Compound & Symmetry & measured & Method & Result \\
\hline
CHf2Tl MAX phase & - & a = 3.32, c = 14.63 Å (Cr2AlC type (H-phase)), density = 13.65 g/cm³ (M2AX (211 MAX phase), theoretical density from lattice parameters) & r2SCAN & cell parameter a 3.329 Å; unit-cell parameter c 14.73 Å; mass per unit volume 13.47 g/cm3; mean NN distance 2.485 Å; smallest first-neighbour distance of hafnium 2.267 Å; maximum distance from Hf to its first-shell neighbors 2.267 Å \\
Fe2TlS2 & I4/mmm & - & MS-PBEl & density of states N(E) averaged over approximately EF ± 0.2 eV 0.363 states/eV per atom \\